With DFT-PBEsol, we obtain for the band of the antisymmetric Ti-Cl stretch of Cl bonded to Ru and Ti (one mode per cell) at the reacting site after the step TiCl4 → TiCl3* + Cl* on bare Ru(0001) (1.0 nm² cell) (remark: not checked against measurements; the product may have lower forms) an infrared intensity (per cell, field normal to the surface) of 0.1 km/mol.
Calculations on the band of the O-H stretch of weakly hydrogen-bonded OH bonded to Si (the lower in wavenumber of 2 such; one mode per cell) at the reacting site before the step Al-O-H* + HfCl4 → Al-O-HfCl3* + HCl (earlier: AlMe3 monomer binds at O-H and loses Me as CH4, then H2O replaces the grafted group's Me with OH, releasing CH4 (twice)) on α-cristobalite SiO2(101) surface with 4.9 single silanol groups per nm² (1.6 nm² surface cell) with DFT-PBEsol (remark: not checked against measurements) yield an infrared intensity (per cell, field normal to the surface) of 13 km/mol.
With r2SCAN+rVV10, we obtain for the band of the bend of OH bonded to two Hf (the lower in wavenumber of 2 such; 2 modes per cell) at the reacting site before the step O-H* + SiH3(NSi2H6) → O-SiH3* + disilazane on hydroxylated m-HfO2(-111) (2.3 terminal OH and 2.3 μ-OH per nm²) (1.3 nm² surface cell) (remark: not checked against measurements) an infrared intensity (per cell, field normal to the surface) of 58 km/mol.
Calculations on the band of the O-H stretch of OH bonded to two Al (the lower in wavenumber of 2 such; one mode per cell) at the reacting site before the step O-H* + Si(nPr)Cl3 → O-Si(nPr)Cl2* + HCl on hydroxylated α-Al2O3(0001) (15.3 bridging OH/nm²) (1.4 nm² surface cell) with rev-vdW-DF2 (remark: not checked against measurements) yield an infrared intensity (per cell, field normal to the surface) of 6.2 km/mol.
With DFT-PBEsol, we obtain for the band of the bend of GeH bonded to three Ge (2 modes per cell) at the reacting site before the step Ge-H* + Hf(NEtMe)4 → Ge-NEtMe* + HfH(NEtMe)3 on Ge(100)-(2×1) with the dangling bond of each dimer atom saturated by H (1.3 nm² surface cell) (remark: not checked against measurements) an infrared intensity (per cell, field normal to the surface) of 0.2 km/mol.
With DFT-PBEsol, we obtain for the band of the free N-H stretch of hydrogen-bonded NH2 bonded to Si (one mode per cell) at the reacting site after the step N-HfCl2(NH2)* + NH3 → N-HfCl(NH2)2* + HCl (earlier: HfCl4 binds at N-H and loses Cl as HCl, then NH3 replaces the grafted group's Cl with NH2, releasing HCl) on β-Si3N4(0001) covered with NH2 (6.0 nm⁻²) and NH (6.0 nm⁻²) (1.5 nm² surface cell) (remark: not checked against measurements; the product may have lower forms; rough, from few k-points) an infrared intensity (per cell, summed over both in-plane directions) of 32 km/mol.
Calculations on the band of the bend of GeH bonded to three Si (2 modes per cell) at the reacting site after the step H2O(g) → OH* + H* (at the two atoms of one dimer (bare Si and bare Ge)) on otherwise H-covered Si(001)-2×1 (2.4 nm² cell) with DFT-PBEsol (remark: not checked against measurements; the product may have lower forms; rough, from few k-points) yield an infrared intensity (per cell, summed over both in-plane directions) of 580 km/mol.
With r2SCAN+rVV10, we obtain for the band of the symmetric Mo-C stretch of CH3 bonded to three Mo (one mode per cell) at the reacting site after the step Pt(MeCp)Me3 → Pt(MeCp)Me2* + Me* on bare (110)-oriented Mo (1.1 nm² surface cell) (remark: not checked against measurements; other bonds also changed, which the equation doesn't show; the product may have lower forms) an infrared intensity (per cell, field normal to the surface) of 0.4 km/mol.
Calculations on the band of the rock of CH3 bonded to Al (2 modes per cell) at the reacting site after the step O-H* + O-AlMe2* → (O)2AlMe* + CH4 (earlier: AlMe3 monomer binds at O-H and loses Me as CH4) on amorphous InGaZnO4 surface model (OH coverage = 6.9 nm⁻²) (1.2 nm² surface cell) with rev-vdW-DF2 (remark: not checked against measurements; one small patch, and a learned potential made the glass; the product may have lower forms) yield an infrared intensity (per cell, field normal to the surface) of 27 km/mol.